formula; symmetry; case; functional; remark; result
AsGaInP; P3m1; Hg at the In position (Hg(In)) (next to 1 As and 3 P), 25% Hg; PBEsol+D3(BJ); -; calculated gap between the highest occupied and lowest unoccupied levels 0.000 eV
GeO8Si3; P-4; As at the O position (As(O)) (next to 2 Si), 1 in 16; HSE06@PBE; -; "calculated gap between the highest occupied and lowest unoccupied levels 2.323 eV; total spin moment per cell 1 μB; largest atomic spin magnetic moment 0.322 μB"
soda niter (NaNO3); -; neutral vacant N site (Vac(N)), 40-atom cell; HSE06@PBE; -; "calculated gap between the highest occupied and lowest unoccupied levels 3.315 eV; total spin moment per cell 1 μB; largest atomic spin magnetic moment 0.264 μB"
GeSi4; Cm; neutral vacant Ge site (Vac(Ge)) (site 2 of 2), 30-atom cell; WC; -; calculated gap between the highest occupied and lowest unoccupied levels 0.000 eV
InN3Sc2; I4/mmm; Si at the N position (Si(N)) (next to 4 In and 2 Sc), 1 in 15; PW91; -; calculated gap between the highest occupied and lowest unoccupied levels 0.000 eV
AlGa3In2P6; Cm; Si at the P position (Si(P)) (site 6 of 6), 16.7% Si; PW91; -; calculated gap between the highest occupied and lowest unoccupied levels 0.000 eV
FeSi-type RuSi; P213; neutral Ru vacancy, 32-atom cell; RPBE; -; calculated gap between the highest occupied and lowest unoccupied levels 0.000 eV
Cd3S5SeZn3; P3m1; Bi at the S position (Bi(S)) (site 3 of 5), 1 in 15; PBE+D3(BJ); doubtful: the moment doesn't fit the electron count, so bands are partly filled on this k-mesh; calculated gap between the highest occupied and lowest unoccupied levels 0.000 eV
InTe; I4/mcm; under +1% of biaxial strain in the (001) plane; r²SCAN; -; calculated gap between the highest occupied and lowest unoccupied levels 0.000 eV
Sn3SiO8; R-3; Cl substituting for O (next to 3 Sn), 1 in 16; GGA-PBE; -; calculated gap between the highest occupied and lowest unoccupied levels 0.000 eV
GaIn3P4; R3m; Se at the P position (Se(P)) (site 2 of 4), 25% Se; optB88-vdW; -; calculated gap between the highest occupied and lowest unoccupied levels 0.000 eV
Mo2S7TeW2; P3m1; Sb at the W position (Sb(W)) (next to 6 S), 1 in 6; PBE+D3(BJ); -; calculated gap between the highest occupied and lowest unoccupied levels 0.000 eV